{"compound": "Mg2Si(110) with a Pt3Si(10-1) overlayer", "method": "r2SCAN+rVV10", "closest atomic contact across the interface [Å]": 2.26, "interface dipole [eV]": 1.14}
{"compound": "Cc Cu2GeS3(010) on P42/nmc ZrO2(100)", "method": "r2SCAN+rVV10 with HSE06 band edges", "valence band offset (film relative to the substrate) [eV]": 3.91, "conduction band offset (film relative to the substrate) [eV]": -0.553}
{"compound": "ZnS(001) contacted by Pt", "lab value": "Pt on ZnS: Schottky barrier for electrons 1.84 eV (300 K, n-type)", "method": "r2SCAN with HSE06 band edges", "remark": "this method failed a lab check: a barrier's change between two contacts on one III–V crystal; this method failed a lab check: a barrier's change between two nitrides or other such compounds on Si or Ge", "φ_Bn [eV]": 1.69, "φ_Bp [eV]": 1.67}
{"compound": "Rh2S3(100) with a TiC(100) overlayer", "method": "r2SCAN+rVV10", "closest atomic contact across the interface [Å]": 1.78, "interface dipole [eV]": -0.340}
{"compound": "Pbcn CaB2O4(001) on P21/c As2Se3(010)", "method": "r2SCAN+rVV10", "work of separation [J/m²]": 0.341, "closest atomic contact across the interface [Å]": 2.98, "interface dipole [eV]": -0.244}
{"compound": "Im-3m Ir3Ge7(100) on P42/nmc HgI2(001)", "method": "r2SCAN+rVV10 with HSE06 band edges", "remark": "this method failed a lab check: a barrier's change between two metals on one substrate", "φ_Bn [eV]": 0.451, "φ_Bp [eV]": 1.32}
{"compound": "Cd4OS3", "space_group": "#31", "system": "(210) surface", "method": "r2SCAN", "E_surf [J/m²]": 0.48}
{"compound": "β-Ga1.5Al0.5O3/β-AlGa0.5In0.5O3 heterostructure on a (−201) β-Ga2O3 substrate", "method": "a dielectric-dependent hybrid+SOC", "conduction band offset (second layer relative to the first layer) [eV]": -0.0440, "calculated bandgap of the first layer [eV]": 5.41, "calculated bandgap of the second layer [eV]": 5.13}